First-principles data

Compound, Symmetry, Method, Remark, Heat of formation [eV/atom], lab value
monoclinic La4Se5S, "Pm, #6", PET-MAD-S 1.6 (machine-learned potential), -, -2.32, -
cubic MgHfIrZn, "F-43m, #216", BLYP, -, -0.64, -
monoclinic BaCoS2O8, "C2/m, #12", DFT-PBEsol, -, -1.76, -
trigonal Ca2FeO3, "P-3m1, #164", N12, -, -2.12, -
monoclinic BaMnSO, "P2_1/m, #11", AM05, doubtful: it includes the strain energy of another functional's geometry, -1.87, -
Hf4NbMoC6, C2/m, SOGGA11, -, -1.05, -
tetragonal Cs2AlH5, "P4/mmm, #123", PET-MAD-S 1.6 (machine-learned potential), -, -0.28, -
ZrAuCu, I4mm, SevenNet-0 (machine-learned potential), -, -0.36, -
cubic Nb3Ru, "Fm-3m, #225", RPA@r²SCAN, -, -0.22, -
orthorhombic MoNiAl, "Imma, #74", DFT-PBEsol, -, -0.36, -
hexagonal BeZn2STe2, "P6_3mc, #186", DFT-PBEsol, -, -0.49, -
trigonal Hf2TiS2Se4, "P3m1, #156", DFT-PBEsol, doubtful: it includes the strain energy of another functional's geometry, -1.34, -
tetragonal LiGaSiSe4, "I-4, #82", PET-OMAD-S (machine-learned potential), -, -0.68, -
trigonal Cu2Ga2Al, "P-3m1, #164", DFT-HSE06, doubtful: it includes the strain energy of another functional's geometry, -0.08, -
trigonal RbGaAsH, "P3m1, #156", DFT-PBEsol, -, -0.38, -
cubic Mn3Pb, "Fm-3m, #225", DFT-PBEsol, not the ground state, 0.58, -
orthorhombic Co2C, "Pnnm, #58", DFT-r2SCAN, -, 0.21, "formation enthalpy = 4 kcal/mol, or 0.0578 eV/atom (orthorhombic, 298 K)"
monoclinic Sr6Te3S2Se, "C2, #5", DFT-HSE06, -, -2.08, -
rhombohedral Sr2AgP, "R-3m, #166", DFT-r2SCAN, -, -0.77, -
monoclinic In4SeS3, "Pm, #6", rVV10, -, -0.58, -
VOCl2Br, C2/m, HSE06+D3(BJ), -, -1.37, -
tetragonal W2AlSi3, "P4mm, #99", DFT (LDA), -, -0.36, -
cubic ScTiCo4, "F-43m, #216", DFT-PBEsol, -, -0.35, -
orthorhombic SrIn2O4, "Ama2, #40", DFT-PBEsol, -, -1.83, -
cubic Rh2CuGe, "Fm-3m, #225", PET-OMAD-S (machine-learned potential), -, -0.41, -
K2H2IBr3, P3m1, DFT-r2SCAN, -, -1.13, -
orthorhombic La2Zn3InAl4, "Amm2, #38", DFT (LDA), -, -0.46, -
Ba2IrCu, Amm2, AM05, -, 0.00, -
monoclinic VAs4, "C2/c, #15", PET-OMat-S (machine-learned potential), -, -0.09, -
KLaGe2O6, Imm2, DFT (LDA), -, -2.39, -
tetragonal Au2CuAgIn8, "I4/mmm, #139", MACE-MPA-0 (machine-learned potential), -, -0.13, -
tetragonal RbKMgCl4, "I4mm, #107", DFT-HSE06, doubtful: it includes the strain energy of another functional's geometry, -2.07, -